DFT results

BiSbS4 (C2/m) by r2SCAN+rVV10 => volume 24 Å³/atom
orthorhombic SeSi4Zr3 (Pmmn, orthorhombic) by DFT-r2SCAN => volume 18 Å³/atom
rhombohedral AsGaSeSi (R3m, rhombohedral) by r2SCAN+D4 => volume 24 Å³/atom
tetragonal Cu2O8Sr5 (I4/mmm, tetragonal) by r2SCAN+U => volume 14 Å³/atom